Calculated properties

According to transition-state theory on PBE0-D3(BJ) on r2SCAN+rVV10 geometries, one H2O molecule in a-TiSi<sub>2</sub>O<sub>6</sub> (remark: not checked against measurements; a learned potential made the glass; may hold only below about 10^-4 Pa; uncertain by an order of magnitude or more; a real film may be far more permeable; in some cells one of the path's saddles is unconfirmed, so the barrier may be too low, or a lower path may be missing) has a log10 P (P in mol m⁻¹ s⁻¹ Pa⁻¹, dilute gas, 25 °C, median of 5 cells) of -20.4.
At the transition-state theory on r2SCAN+rVV10 level, one Cl2 molecule in a-GeS<sub>2</sub> (single-cell bottleneck, center-to-nearest-atom distance 2.57 Å in the pristine glass, closest approach 2.83 Å between Cl and S) (remark: not checked against measurements; a learned potential made the glass; for the intact gas, which may also react with the glass; uncertain by an order of magnitude or more; a real film may be far more permeable) shows a base-10 logarithm of the gas permeability of that cell in mol/(m·s·Pa) at 200 °C in the dilute limit of -22.6 and a base-10 logarithm of the gas permeability of that cell in mol/(m·s·Pa) at 400 °C in the dilute limit of -20.5.